RuNbP (space group No. 216) / DFT-HSE06 / lowest ω_opt(Γ) (< 0 if imaginary): 254.2 cm⁻¹
AlB2N3 (space group No. 8), (001)-plane biaxial strain: +1% / DFT-HSE06 / computed E_gap: 4.0 eV
Zn3S2Te (space group No. 119), uniaxial strain ∥ [001]: -1.5% / DFT-PBEsol (remark: without LO-TO splitting) / ω_max(Γ): 302 cm⁻¹
Ga3In3P4Sb2 (space group No. 156) / PET-MAD-S 1.6 (machine-learned potential) / formation energy from the elements: -0.3 eV per atom
Cu7Ge (space group No. 225), shear strain of +2.25% between the [110] and [001] directions / optB88-vdW / DOS within ~0.2 eV of EF: 0.268 states/eV per atom / total energy per atom referenced to zero strain: 1.377 meV per atom / shear stress: 1.611 GPa
In2BP3 (space group No. 119), (001)-plane biaxial strain: -3.6% / DFT-PBEsol (remark: without LO-TO splitting) / ω_max(Γ): 628 cm⁻¹
Zn3SSeTe (space group No. 44) / r2SCAN+SOC / volume per atom: 23 A^3/atom
β-NbH / DFT-PBEsol / electron-phonon mass enhancement parameter λ: 0.310 / electronic mean free path ℓ at 300 K: 13.20 nm
Mn7S3Te4 (space group No. 44) / r2SCAN+rVV10 (remark: not the ground state; doubtful: it includes the strain energy of another functional's geometry) / formation energy from the elements: -0.7 eV per atom
Ba2GeO4 (space group No. 139), in the unit cell of Ba2SnO4 / DFT-r2SCAN / ⟨dNN⟩: 2.180 Å / avg. NN distance at the Ge site (6 neighbors): 2.003 Å
Sn2NbZrSb2 (space group No. 99) / DFT-r2SCAN / mass per unit volume: 8.016 g/cm^3 / ⟨dNN⟩: 2.940 Å / lattice parameter a: 3.990 Å / unit cell dimension c: 8.653 Å / avg. NN distance at the Sn site (8 neighbors): 2.927 Å
Ga3B2P3Sb2 (space group No. 160), (0001)-plane biaxial strain: -0.5% / DFT-r2SCAN (remark: without LO-TO splitting) / ω_max(Γ): 678 cm⁻¹
GaZrSc2C (space group No. 123) / HISS / DOS within ~0.2 eV of EF: 0.298 states/eV per atom / modulus of rigidity (Hill average): 107.4 GPa / Young's modulus E in the Hill approximation: 251.5 GPa / second-order elastic constant C11: 281.4 GPa / second-order elastic constant C12: 41.28 GPa / second-order elastic constant C13: 43.76 GPa
ordered Mg0.2Hg0.8Se0.4Te0.6 (space group No. 160), in the unit cell of CdHg4Se2Te3 / DFT-PBEsol / lowest ω_opt(Γ) (< 0 if imaginary): 15.39 cm⁻¹
SnHgSr (space group No. 186), uniaxial strain ∥ [0001]: -1% / r2SCAN+SOC / volume per atom: 29 A^3/atom
GaRuZn (space group No. 47) / SOGGA / lowest ω_opt(Γ) (< 0 if imaginary): 108.6 cm⁻¹